DFT results

cubic Hf₃TiN₄ [Pm3̄m, No. 221], substitutional Zr impurity at the Ti site, substituted fraction x = 1/4 by GGA-PBEsol -> a-axis lattice constant 4.452 angstrom, mean distance between the dopant and its 6 nearest neighbours 2.280 angstrom, volume change per atom 1.135 %
orthorhombic TiNiSi [Pnma, No. 62], substitutional Sn impurity at the Si site, substituted fraction x = 1/8 by GGA-PBEsol -> a-axis lattice constant 6.149 angstrom, unit-cell parameter b 3.679 angstrom, c lattice constant 7.007 angstrom, mean distance between the dopant and its 9 nearest neighbours 2.603 angstrom, volume change per atom 3.228 %
rhombohedral ZnSnO₃ [R32, No. 155], substitutional Ag impurity at the Zn site, Ag doping level: 12.5% by GGA-PBE -> a-axis lattice constant 5.377 angstrom, c lattice constant 14.48 angstrom, mean distance between the dopant and its 3 nearest neighbours 2.222 angstrom, volume change per atom 1.590 %
trigonal AgGaO₂ [P3m1, No. 156] by LDA -> a-axis lattice constant 3.090 angstrom, c lattice constant 6.114 angstrom
Zn4Te2SeS [P-42m] by GGA-PBEsol -> a-axis lattice constant 5.797 angstrom, c lattice constant 5.769 angstrom
trigonal YAl₅N₆ [P3m1, No. 156], substitutional Pb impurity at the Al site (site 2 of 5), substituted fraction x = 1/15 by GGA-PBEsol -> a-axis lattice constant 3.246 angstrom, c lattice constant 15.65 angstrom, mean distance between the dopant and its 4 nearest neighbours 2.305 angstrom, volume change per atom 3.285 %
MoP [P3m1], As substituting for P, under -0.8% of biaxial strain in the (0001) plane, 1 in 18 by GGA-PBE -> a-axis lattice constant 3.215 angstrom, c lattice constant 3.224 angstrom, mean distance between the dopant and its 6 nearest neighbours 2.508 angstrom, volume change per atom 0.401 %
Al2CS [R3m], Br substituting for S, 1 in 7 by GGA-PBE -> a-axis lattice constant 3.459 angstrom, c lattice constant 18.51 angstrom, mean distance between the dopant and its 4 nearest neighbours 2.623 angstrom, volume change per atom 1.497 %